## La3Cu4Ge4 (Immm), (114) surface, slab: large
r2SCAN results
O adsorption energy (r2SCAN): -2.20 eV

## TiCo2B4 (Immm), (001) surface
r2SCAN results
O adsorption energy (r2SCAN): -0.271 eV

## Y2Co5B4 (Fmmm), (133) surface, slab: large
r2SCAN results
O adsorption energy (r2SCAN): -2.57 eV

## ScTaRu₂ intermetallic (Fm-3m), (110)-oriented surface
r2SCAN results
O adsorption energy (r2SCAN): -2.35 eV

## iron aluminum germanide (Fe₃Al₂Ge) (P6₃/mmc), (10-12)-oriented surface
r2SCAN results
O adsorption energy (r2SCAN): -1.12 eV

## Pd₂AgAl intermetallic (P4/mmm), (001)-oriented surface
r2SCAN results
O adsorption energy (r2SCAN): 1.47 eV
r²SCAN adsorption energy of OH: 0.27 eV
atomic oxygen adsorption energy minus OH adsorption energy from the r²SCAN meta-GGA: 1.20 eV

## (110)-oriented Heusler GaFeCo₂ surface
r2SCAN results
O adsorption energy (r2SCAN): -0.62 eV
N adsorption energy (r2SCAN): -0.58 eV
r²SCAN adsorption energy difference ΔE_N* − ΔE_O*: 0.035 eV

## CaYIn (P63/mmc), (11-24) surface, slab: large
r2SCAN results
O adsorption energy (r2SCAN): -4.03 eV

## (0001)-oriented platinum ditelluride surface (P-3m1)
r2SCAN results
O adsorption energy (r2SCAN): 2.266 eV
r²SCAN adsorption energy of OOH: 4.46 eV
atomic oxygen adsorption energy minus OOH adsorption energy from the r²SCAN meta-GGA: -2.19 eV

## DyFe₄Al₈ intermetallic (I4/mmm), (100)-oriented surface
r2SCAN results
O adsorption energy (r2SCAN): -2.06 eV
N adsorption energy (r2SCAN): -1.80 eV
r²SCAN adsorption energy difference ΔE_N* − ΔE_O*: 0.261 eV

## Mn₁₇Fe₁₂ intermetallic (I-43m), (110)-oriented surface
r2SCAN results
O adsorption energy (r2SCAN): -1.40 eV
N adsorption energy (r2SCAN): -1.24 eV
r²SCAN adsorption energy difference ΔE_N* − ΔE_O*: 0.157 eV

## Zr₂Co₁₇ intermetallic (R-3m), (10-11)-oriented surface
r2SCAN results
O adsorption energy (r2SCAN): -1.683 eV

## titanium aluminum silicide (Ti₂AlSi₃) (Amm2), (113)-oriented surface, slab: large
r2SCAN results
O adsorption energy (r2SCAN): -1.918 eV

## Ta2NbOs (Fm-3m), (110) surface
r2SCAN results
O adsorption energy (r2SCAN): -2.646 eV

## YZrGa intermetallic (I4/mmm), (001)-oriented surface
r2SCAN results
O adsorption energy (r2SCAN): -1.99 eV

## platinum germanide (Pt₂Ge₃) (Pnma), (410)-oriented surface
r2SCAN results
O adsorption energy (r2SCAN): 0.17 eV
r²SCAN adsorption energy of CO: -1.20 eV
atomic oxygen adsorption energy minus CO adsorption energy from the r²SCAN meta-GGA: 1.363 eV